{"formula": "an adlayer of Me-amd on Al/Ru-terminated RuAl(110)", "case": "1.77 nm² cell, Me-amd: N,N'-dimethylacetamidinate", "xc": "optB88-vdW//rev-vdW-DF2", "remark": "not checked against measurements", "average formation energy ΔE_form per adsorbed species at 0.6 adsorbates/nm², with gaseous CH4, NH3 and H2 as references [eV]": 2.70, "average formation energy ΔE_form per adsorbed species at 1.1 adsorbates/nm², with gaseous CH4, NH3 and H2 as references [eV]": 2.61, "average formation energy ΔE_form per adsorbed species at 1.7 adsorbates/nm², with gaseous CH4, NH3 and H2 as references [eV]": 2.55, "average formation energy ΔE_form per adsorbed species at 2.3 adsorbates/nm², with gaseous CH4, NH3 and H2 as references [eV]": 2.60, "average formation energy ΔE_form per adsorbed species at 2.8 adsorbates/nm², with gaseous CH4, NH3 and H2 as references [eV]": 2.66, "average formation energy ΔE_form per adsorbed species at 3.4 adsorbates/nm², with gaseous CH4, NH3 and H2 as references [eV]": 2.77}
{"formula": "N(CH3)2 overlayer on the Al/Cu-terminated η2-CuAl(001) surface, indexed with b < c < a", "case": "surface cell area 1.23 nm²", "xc": "rev-vdW-DF2", "remark": "not checked against measurements", "average formation energy ΔE_form per adsorbed species at 0.8 adsorbates/nm², with gaseous CH4, NH3 and H2 as references [eV]": 0.72, "average formation energy ΔE_form per adsorbed species at 1.6 adsorbates/nm², with gaseous CH4, NH3 and H2 as references [eV]": 0.71, "average formation energy ΔE_form per adsorbed species at 5.7 adsorbates/nm², with gaseous CH4, NH3 and H2 as references [eV]": 1.42}
{"formula": "atomic H adlayer on Rh(100)", "case": "surface cell area 1.16 nm²", "xc": "RPBE//rev-vdW-DF2", "E_form per adsorbate (mean, 16.3 nm⁻², H2(g) reference) [eV]": -0.30, "E_form per adsorbate (mean, 21.5 nm⁻², H2(g) reference) [eV]": -0.26, "E_form per adsorbate (mean, 23.2 nm⁻², H2(g) reference) [eV]": -0.25}
{"formula": "Al(CH3) adlayer on the Al-terminated Ni2Al3(10-11) surface", "case": "surface cell area 1.21 nm²", "xc": "RPBE//rev-vdW-DF2", "remark": "not checked against measurements; at best metastable in rev-vdW-DF2; a forced packing, past saturation", "mean formation energy per adsorbate at 11.6 per nm², against Al(s), CH4(g) and H2(g) [eV]": 1.24}
{"formula": "an adlayer of CN on Al/Cu-terminated θ-CuAl2(101)", "case": "1.41 nm² cell", "xc": "r²SCAN+rVV10//rev-vdW-DF2", "remark": "not checked against measurements; the surface itself rearranges; lies above a mixture of thinner and denser layers in rev-vdW-DF2", "average formation energy ΔE_form per adsorbed species at 2.8 adsorbates/nm², with gaseous CH4, NH3 and H2 as references [eV]": 2.52}
{"formula": "adlayer of CN on Al-terminated D023-ZrAl3(110)", "case": "surface cell area 1.47 nm²", "xc": "r²SCAN+rVV10//rev-vdW-DF2", "remark": "not checked against measurements; the surface itself rearranges", "average formation energy ΔE_form per adsorbed species at 4.1 adsorbates/nm², with gaseous CH4, NH3 and H2 as references [eV]": 2.34, "average formation energy ΔE_form per adsorbed species at 6.8 adsorbates/nm², with gaseous CH4, NH3 and H2 as references [eV]": 2.42, "average formation energy ΔE_form per adsorbed species at 8.2 adsorbates/nm², with gaseous CH4, NH3 and H2 as references [eV]": 2.47}
{"formula": "an adlayer of acac on Al-terminated NiAl(100)", "case": "1.49 nm² cell, acac: acetylacetonate", "xc": "optB88-vdW//rev-vdW-DF2", "remark": "not checked against measurements; at best metastable in rev-vdW-DF2; a forced packing, past saturation", "average formation energy ΔE_form per adsorbed species at 4.7 adsorbates/nm², with gaseous CH4, H2O and H2 as references [eV]": 3.25}